Simulation summary

- bare (100) face of TiN, surface Ti atom (bonded to 5 N, and to C of the adsorbate; 0.1 Å below the adsorbate-free surface's top heavy atom) beside intact adsorbed CF2, adsorbed at a surface density of 0.86 × 10¹⁴ per cm²: RPBE ΔSCF on r2SCAN+rVV10 geometries (remark: its lab check passed, but had no case like this) E_B(Ti 2p3/2) − E_B(substrate Ti 2p3/2) 0.06 eV